CaMoO$_4$ (001)/Lu$_2$O$_3$ (100) / r²SCAN+rVV10 with HSE06 band edges / valence band step from Lu$_2$O$_3$ to CaMoO$_4$ -0.800 eV / conduction band step from Lu$_2$O$_3$ to CaMoO$_4$ -1.70 eV
LaLuO$_3$ (100)/InP (110) / r²SCAN+rVV10 with HSE06 band edges / valence band step from InP to LaLuO$_3$ -2.15 eV / conduction band step from InP to LaLuO$_3$ 3.03 eV
hexagonal CdSe (10$\bar{1}$0) on a BaS (100) substrate / r²SCAN+rVV10 / work per unit area to separate the interface into two free surfaces 0.593 J m-2 / minimum distance across the interface d$_{min}$ 2.55 Å / interface dipole 1.91 eV
YCuO$_2$ (10$\bar{1}$0)/SrSiO$_3$ (11$\bar{1}$) / r²SCAN+rVV10 with HSE06 band edges / valence band step from SrSiO$_3$ to YCuO$_2$ 2.75 eV / conduction band step from SrSiO$_3$ to YCuO$_2$ 0.217 eV
CdF$_2$ (110) on a MgF$_2$ (110) substrate / r²SCAN+rVV10 / work per unit area to separate the interface into two free surfaces 0.848 J m-2 / minimum distance across the interface d$_{min}$ 1.91 Å / interface dipole -1.62 eV
c-BN (111)A/B (10$\bar{1}$1), fit 4 / r²SCAN+rVV10 with HSE06 band edges / valence band step from B to BN -2.33 eV / conduction band step from B to BN 1.41 eV
Si (110)/AlP (110) / r²SCAN+rVV10 with HSE06 band edges / valence band step from AlP to Si 1.13 eV / conduction band step from AlP to Si -0.0187 eV [experiment: the interface of AlP with Si: valence band offset 1.35 eV (Si's edge is the higher)]
CsK2YNb2O8 (P3m1), (0001) surface / r2SCAN (remark: may be polar) / surface energy 0.6 J m-2
Sm (0001) on a CaO (100) substrate / r²SCAN+rVV10 / minimum distance across the interface d$_{min}$ 2.52 Å / interface dipole 2.61 eV
ZnTe (111)B/Bi$_2$Te$_2$S (0001) / r²SCAN+rVV10 with HSE06 band edges / valence band step from Bi$_2$Te$_2$S to ZnTe 0.713 eV / conduction band step from Bi$_2$Te$_2$S to ZnTe 2.51 eV
amorphous Sc0.7Y0.3O0.91N0.39 on 4H-SiC / r²SCAN with hybrid band edges (remark: a learned potential made the glass; this method failed a lab check: barrier for electrons) / conduction band step from 4H-SiC to Sc$_{0.7}$Y$_{0.3}$O$_{0.91}$N$_{0.39}$ 0.179 eV
PtCoO$_2$ (0001) on top of GaP (111)B / r²SCAN+rVV10 with HSE06 band edges (remark: this method failed a lab check: a barrier's change between two metals on one substrate) / n-type barrier height 1.27 eV / p-type barrier height 0.945 eV
CaS (100) on an InSe (0001) [P6$_3$/mmc] substrate / r²SCAN+rVV10 / work per unit area to separate the interface into two free surfaces 0.268 J m-2 / minimum distance across the interface d$_{min}$ 3.40 Å / interface dipole -0.190 eV
trigonal B$_4$Hg$_3$Ti$_3$ (P$\bar{3}$m1, #164), (0001) slab / r2SCAN / surface energy 0.7 J m-2
trigonal SiO$_2$ (10$\bar{1}$0)/Mg$_2$PN$_3$ (100) / r²SCAN+rVV10 with HSE06 band edges / valence band step from Mg$_2$PN$_3$ to SiO$_2$ -3.43 eV / conduction band step from Mg$_2$PN$_3$ to SiO$_2$ -0.720 eV
Cd$_{0.6875}$Zn$_{0.3125}$Se/MgTe$_{0.125}$Se$_{0.875}$, (001) orientation, at the in-plane lattice constant of InP / HSE06 + SOC / conduction band step from Cd0.6875Zn0.3125Se to MgTe0.125Se0.875 1.06 eV / valence band step from MgTe0.125Se0.875 to Cd0.6875Zn0.3125Se 0.423 eV / calculated energy gap of Cd0.6875Zn0.3125Se 1.56 eV / calculated energy gap of MgTe0.125Se0.875 3.04 eV
GaSb$_{0.4375}$As$_{0.5625}$/AlSb$_{0.4375}$As$_{0.5625}$, (001) orientation, at the in-plane lattice constant of InP / HSE06 + SOC / conduction band step from GaSb0.4375As0.5625 to AlSb0.4375As0.5625 0.377 eV / valence band step from AlSb0.4375As0.5625 to GaSb0.4375As0.5625 0.485 eV / calculated energy gap of GaSb0.4375As0.5625 0.690 eV / calculated energy gap of AlSb0.4375As0.5625 1.55 eV
SrS (100) on a ZnTe (110) substrate, fit 2 / r²SCAN+rVV10 / work per unit area to separate the interface into two free surfaces 0.425 J m-2 / minimum distance across the interface d$_{min}$ 2.39 Å / interface dipole -1.51 eV
Mg$_3$Ca deposited on a-Al$_2$O$_3$ / r2SCAN (remark: a learned potential made the glass) / vacuum WF of the gate electrode with the dielectric removed 2.92 eV
Pm-3m TiIr3(110) on P42/mnm SnO2(110) / r²SCAN+rVV10 with HSE06 band edges (remark: this method failed a lab check: a barrier's change between two metals on one substrate) / n-type barrier height -0.193 eV / p-type barrier height 3.05 eV
I4/m Ti5Se4(100) on P63mc AlN(10-10), fit 2 / r²SCAN+rVV10 with HSE06 band edges (remark: this method failed a lab check: a barrier's change between two metals on one substrate) / n-type barrier height 2.68 eV / p-type barrier height 2.97 eV
NiTe$_2$ (2L) / r²SCAN+rVV10 (remark: this method failed a lab check: work of separation) / energy per unit area required to separate the layers 0.573 J m-2
orthorhombic LaGaO3 (Pnma), partner: Al(001), face: (0 0 1) / r²SCAN with HSE06's edges / electron Schottky barrier height Φ$_{Bn}$ at the interface with Al(001) from r2SCAN with HSE06 band edges 1.97 eV / Schottky barrier height for holes φ$_{Bp}$ against aluminum (001), calculated with r2SCAN and HSE06 band-edge positions 3.45 eV
Pt (111) on a MoSe$_2$ (0001) substrate / r²SCAN+rVV10 / minimum distance across the interface d$_{min}$ 2.56 Å / interface dipole 0.972 eV
rhombohedral Al$_2$O$_3$ (01$\bar{1}$2)/CuBS$_2$ (101) / r²SCAN+rVV10 with HSE06 band edges / valence band step from CuBS$_2$ to Al$_2$O$_3$ -3.02 eV / conduction band step from CuBS$_2$ to Al$_2$O$_3$ 2.44 eV
Zr3NbO (Pm-3m) / r2SCAN / K$_0$ 150 GPa
Pnma PtGe(101) on R-3c Al2O3(01-12) / r²SCAN+rVV10 (remark: this method failed a lab check: work of separation) / work per unit area to separate the interface into two free surfaces 1.08 J m-2
P42/mnm IrO2(100) on P-3m1 CaMg2N2(0001) / r²SCAN+rVV10 / minimum distance across the interface d$_{min}$ 1.87 Å / interface dipole 4.14 eV
Fm-3m Pt(111) on Fm-3m BaF2(111) / r²SCAN+rVV10 / minimum distance across the interface d$_{min}$ 2.19 Å / interface dipole 1.05 eV
Cd9O2S7 (P21) / r²SCAN+rVV10 / volume 23 Å³ per atom
hexagonal C (0001) on top of NaCl (100) / r²SCAN+rVV10 with HSE06 band edges (remark: this method failed a lab check: a barrier's change between two metals on one substrate) / n-type barrier height 3.57 eV / p-type barrier height 3.11 eV
P-6m2 WC(10-10) on Pm-3m BaSnO3(100) / r²SCAN+rVV10 / minimum distance across the interface d$_{min}$ 2.10 Å / interface dipole 1.31 eV